monoclinic AgCoLa4 (space group C2/c, no. 15); r2SCAN meta-GGA; Co atomic magnetic moment μ(Co) 0.85 μ_B
rhombohedral Sc3C2 (space group R-3c, no. 167); r2SCAN meta-GGA; Sc atomic magnetic moment μ(Sc) 0.09 μ_B
tetragonal Zn4Rh3Mn (space group P4/mmm, no. 123); r2SCAN meta-GGA; Mn atomic magnetic moment μ(Mn) 3.86 μ_B
Ag4CuPd3O8 (space group C2/m); r2SCAN+U; Cu atomic magnetic moment μ(Cu) -0.65 μ_B
RaAuAmSe3 (space group Cmcm); r2SCAN+rVV10; Au atomic magnetic moment μ(Au) -0.06 μ_B; Am atomic magnetic moment μ(Am) 6.04 μ_B
monoclinic U2AcK3Te6 (space group C2/m, no. 12); r2SCAN+rVV10; U atomic magnetic moment μ(U) 2.84 μ_B
tetragonal Ru4MnHf5 (space group P4/mmm, no. 123); r2SCAN meta-GGA; Mn atomic magnetic moment μ(Mn) 0.21 μ_B
NiBrCl2 (space group P-1); r2SCAN+U+rVV10; Ni atomic magnetic moment μ(Ni) 1.67 μ_B